Simulation summary

With PBEsol, we obtain for Si: silicon with 1 Au, 2 C and 2 H added, and 2 Si removed, structure fce483 an energy from the start of -3.53 eV.